| crystal | system | functional | remark | initial-state ΔBE(O 1s), avg. of the 8 atoms bonded to 2 Ga + 1 Zn vs. avg. of all O [eV] | initial-state ΔBE(O 1s), avg. of the 3 atoms bonded to 1 Ga + 2 Zn vs. avg. of all O [eV] | initial-state ΔBE(O 1s), avg. of the 5 atoms bonded to 1 Ga + 3 Zn vs. avg. of all O [eV] | initial-state ΔBE(O 1s), avg. of the 9 atoms bonded to 2 In + 1 Ga vs. avg. of all O [eV] | initial-state ΔBE(O 1s), avg. of the 3 atoms bonded to 2 In + 2 Ga vs. avg. of all O [eV] | mean deviation of the initial-state 1s binding energy from the all-oxygen average for the 11 oxygen atoms bonded to 2 In, 1 Ga and 1 Zn [eV] |
|---|---|---|---|---|---|---|---|---|---|
| a-InGaZnO4 model prepared by cooling at 270 K/ps | 96 O atoms, defect-free, melt-quenched sample 3 | DFT (r2SCAN) | not checked against measurements; a learned potential made the glass | 0.07 | -0.38 | 0.06 | -0.07 | 0.33 | 0.00 |